{"formula": "C4 Hf4 N1 Nb1", "sg": "I4/m, No. 87", "case": "dilute limit of Cu doping", "xc": "DFT (r2SCAN)", "solution energy of Cu [eV]": 2.82, "Cu dissolution enthalpy under solute-saturated conditions [eV]": 2.82, "volume change per Cu solute atom [Å^3]": 1.0, "enthalpy of solution at saturation relative to that from the pure element [eV]": 0.00}
{"formula": "Ag2 O7 Ru2", "sg": "Imma, No. 74", "xc": "DFT (r2SCAN)", "remark": "the magnetic order is undecided", "max. atomic moment [μB]": 0.97, "net magnetization [T]": 0.11, "unsigned degree of spin polarisation at E_F [%]": 14}
{"formula": "Cd3 O6 Te1", "sg": "R3̄, No. 148", "xc": "an optimally tuned hybrid (PBE-based, with a spin-orbit correction)", "computed band gap indirectness (E_dir − E_g) from the optimally tuned hybrid [eV]": 0.03}
{"formula": "Bi1 F1 Mg16 O31 Si7", "sg": "R3m, No. 160", "xc": "r2SCAN, harmonic", "frequency of the lowest-lying optic mode at the Brillouin-zone centre (r²SCAN, imaginary taken as negative) [cm⁻¹]": 96, "highest q = 0 phonon frequency from the analytic part of the r2SCAN dynamical matrix [cm⁻¹]": 925, "lowest cell-doubling phonon frequency (r2SCAN, negative if imaginary) [cm⁻¹]": 76, "frequency of the leading phonon instability in r²SCAN (negative, 0 if no mode is unstable) [cm⁻¹]": 0, "r²SCAN maximum phonon frequency ω_max [cm⁻¹]": 968, "centre of gravity of the r²SCAN vibrational density of states [cm⁻¹]": 457}
{"formula": "Al1 As2 Ca3 Li1 S2", "sg": "R3m, No. 160", "xc": "r2SCAN+rVV10", "shear modulus of elasticity [GPa]": 43, "Young's modulus of elasticity [GPa]": 104}
{"formula": "Fe2 Ni11 O14", "sg": "Pmma, No. 51", "xc": "hybrid DFT (HSE06)", "computed lowest direct bandgap [eV]": 2.35, "mass density [g/cm3]": 6.38, "E_compound − E_competing phases [meV atom⁻¹]": 21}
{"formula": "ZrReN3", "sg": "Cmcm", "xc": "DFT (r2SCAN)", "mass density [g/cm3]": 10.11, "E_compound − E_competing phases [meV atom⁻¹]": 70, "crystal binding energy relative to isolated atoms [eV/atom]": 6.32, "electronic density of states at the Fermi level N(E_F) [per eV per atom]": 0.44}
{"formula": "Mg1 Pt2 Sn3", "sg": "I4̄2d, No. 122", "xc": "DFT (PBEsol)", "heat of formation [eV/atom]": -0.59}
{"formula": "H3 K1 O4 Ti1", "sg": "P2₁3, No. 198", "case": "(110) surface plane", "xc": "DFT (r2SCAN)", "ionization potential [eV]": 6.17}
{"formula": "Ba1 F6 Si1", "sg": "R3̄m, No. 166", "case": "fluorine vacancy", "xc": "the study of a defect in DD-RSH-CAM (with r2SCAN's lattice and size correction)", "DD-RSH-CAM donor ionisation energy E_CBM − E_D of the anion vacancy [eV]": 4.41, "defect acceptor level above the VBM (DD-RSH-CAM) [eV]": 10.70, "DD-RSH-CAM depth of the defect's deepest level from the nearer band edge [eV]": 4.41}
{"formula": "Hg2 Ir3 Sc4", "sg": "I4/mmm, No. 139", "xc": "DFT (r2SCAN)", "mean atomic volume [Å³/atom]": 18.3}
{"formula": "CaLaPt4", "sg": "F-43m", "xc": "DFT (r2SCAN)", "magnetic moment per atom [μB/atom]": 0.00}
{"formula": "As4 Hg1 Mg1", "sg": "F222, No. 22", "case": "(100) surface plane", "xc": "DFT (r2SCAN)", "specific surface energy [J/m^2]": 0.46}
{"formula": "F6 O2 Ru1 V1", "sg": "Amm2, No. 38", "xc": "r2SCAN+rVV10", "mean atomic volume [Å³/atom]": 11.7}
{"formula": "Al2 Au2 U1", "sg": "P4/nmm, No. 129", "xc": "DFT (r2SCAN)", "mass density [g/cm3]": 11.43, "E_compound − E_competing phases [meV atom⁻¹]": -54, "crystal binding energy relative to isolated atoms [eV/atom]": 4.43, "electronic density of states at the Fermi level N(E_F) [per eV per atom]": 0.62}
{"formula": "Bi1 Cu1", "sg": "Pmma, No. 51", "case": "(001) surface plane", "xc": "optB86b-vdW", "specific surface energy [J/m^2]": 0.25}
{"formula": "Hf29 N18 O32 Ti1", "sg": "Cm, No. 8", "xc": "hybrid DFT (HSE06)", "computed electronic band gap [eV]": 1.22}
{"formula": "Cu2 K4 S1 Te2", "sg": "C2/c, No. 15", "case": "(101) surface plane", "xc": "DFT (r2SCAN)", "specific surface energy [J/m^2]": 0.22}
{"formula": "Ag2 O6 P1 V1", "sg": "C2/m, No. 12", "xc": "hybrid DFT (HSE06)", "magnetic moment per atom [μB/atom]": 0.00}
{"formula": "Pb29TeSe30", "sg": "P4/m", "xc": "HSEsol", "heat of formation [eV/atom]": -0.56}
{"formula": "Fe1 O5 Sc1 Sr2", "sg": "P2₁/c, No. 14", "xc": "r2SCAN+U", "magnetic moment per atom [μB/atom]": 0.00}
{"formula": "Cs2PdTl2", "sg": "I4/mmm", "xc": "optB86b-vdW", "heat of formation [eV/atom]": -0.10}
{"formula": "Ga1 O3 Sc1", "sg": "C2/m, No. 12", "xc": "DFT (r2SCAN)", "static dielectric constant": 12.4}
{"formula": "Ge5 S1 Se4", "sg": "C2/m, No. 12", "xc": "hybrid DFT (HSE06)", "computed lowest direct bandgap [eV]": 0.15}